r2SCAN+rVV10 run on bare (0001) surface of α-Al₂O₃, Si atom (bonded to H and 3 C) of intact adsorbed SiHMe3, coverage 0.73 per nm² (remark: at best metastable, as a reacted form is lower) finished: bond length Si-H = 1.54 Å, shortest bond length Si-C = 1.85 Å, longest bond length Si-C = 1.86 Å, height above the adsorbate-free surface's top heavy atom = 3.1 Å
r2SCAN molecular dynamics run on SiGe [F-43m], recoiling Ge atom, bonded to 4 Si, 144-atom cell at 0 K, kicked about 3° off [111], 68° from pointing at a bonded neighbour, on a line that passes 2.1 Å from the Si atom 4.1 Å ahead, one trajectory after a recoil of 13.1 eV finished: potential energy over the perfect crystal's (at 6.85 fs) = 0.69 eV, potential energy over the perfect crystal's (at 8.8 fs) = 1.00 eV, potential energy over the perfect crystal's (at 12.8 fs) = 1.64 eV, potential energy over the perfect crystal's (at 19.03 fs) = 2.53 eV, potential energy over the perfect crystal's (at 27.81 fs) = 3.83 eV, potential energy over the perfect crystal's (at 39.89 fs) = 5.96 eV
PBE0-D3(BJ)//ωB97X-D3(BJ) run on gaseous ZrCl3, name: zirconium trichloride (remark: not checked against measurements; a ground state's spin is unsure) finished: adiabatic electron affinity = 1.29 eV, anion vertical detachment energy = 1.39 eV
transition-state theory on r2SCAN+rVV10 run on lone Ru adatom on two epitaxial W monolayers strained to the in-plane lattice of the underlying Ta(110) (remark: not checked against measurements; the added element's arrangement is assumed) finished: rate per path of hopping in the easiest direction (25 °C) = 0.013 s⁻¹, rate per path of hopping in the easiest direction (100 °C) = 8.5 s⁻¹, rate per path of hopping in the easiest direction (250 °C) = 14000 s⁻¹, rate per path of hopping in the easiest direction (400 °C) = 880000 s⁻¹